Simulation summary

BaPd3Hf4O12 (space group Im-3), (110) surface | r2SCAN+rVV10 | E_surf 1.60 J m⁻²
PbLa4Si3O13 (space group P63), temperature: 300, mass of: Pb, mass: 137.3 | Boltzmann equation in r2SCAN, with Pb's mass set to 137.3 | relative coherence contribution to the lattice thermal conductivity at room temperature (BTE, r2SCAN, one element's mass changed) 47.06 % | relative weight of four-phonon processes in the scattering of heat-conducting phonons at room temperature after changing the mass of one atomic species (r2SCAN Boltzmann transport) 16.7 % | mean free path above which phonons carry half of the heat at room temperature (Boltzmann transport equation, r²SCAN, altered mass for one element) 12.0 nm | lattice thermal conductivity along the a axis at room temperature from the Boltzmann transport equation in r2SCAN with the atomic mass of one element changed 1.14 W/m-K | phonon thermal conductivity along the b axis at room temperature from r²SCAN Boltzmann transport calculations with the mass of one atomic species modified 1.14 W/m-K | phonon thermal conductivity in the c direction at room temperature from the BTE with r2SCAN force constants and one element assigned a different mass 1.37 W/m-K